[DFT-r2SCAN] Pt at the bcc Mo Σ5 (310)[001] symmetric tilt GB, solute concentration at the boundary of 1 atom/0.78 nm² (remark: not checked against measurements): FS segregation energy with the solute in its most stable site on either fracture surface, substitutional site in bulk Mo as zero (negative = bound) = -1.76 eV